WS<sub>2</sub>, 2D sheet, +1.5% in-plane uniaxial strain perpendicular to the shortest lattice vector / r²SCAN / WF 5.9 eV